DFT results

MACE-MPA-0+D3(BJ) (machine-learned potential) run on ZrSiO4 (P21/c, No. 14) finished: formation energy = -3.10 eV/atom [measured: ZrSiO4 (phase not stated): formation enthalpy -2023.8 kJ/mol (298 K)]
DFT-LDA run on Sr3MgPtO6 (R-3c, No. 167), +1.6% [1-100] uniaxial strain, lateral dimensions fixed finished: calculated band gap = 2.71 eV
PET-OMat-S (machine-learned potential) run on CuGaW2O8 (P2, No. 3) finished: shear modulus (Hill average) = 65.53 GPa, Young's modulus (Hill average) = 171.6 GPa
DFT (PBE) run on AgIn (R-3m, No. 166) (remark: doubtful: it includes the strain energy of another functional's geometry) finished: formation energy = 0.03 eV/atom
PBE+D3(BJ) run on HgMg2SeTe2 (P3m1, No. 156), (0001) plane strained biaxially by +2.4%, remaining dimensions unchanged finished: lowest optical phonon at the zone centre (negative if imaginary) = 17.54 cm⁻¹
r2SCAN meta-GGA run on Ga7P4As3 (Cm, No. 8) (remark: doubtful: it includes the strain energy of another functional's geometry) finished: formation energy = -0.48 eV/atom
MACE-MPA-0 (machine-learned potential) run on ordered CuIn0.25Ga0.75O2 (C2/m, No. 12), +1.6% isotropic strain within the (001) plane finished: volume = 12.4 Å³/atom
B3LYP run on ordered Mg0.4Cd0.2Hg0.4Se (I-4m2, No. 119), at the lattice parameters of Mg2CdHg2S5 finished: calculated band gap = 2.06 eV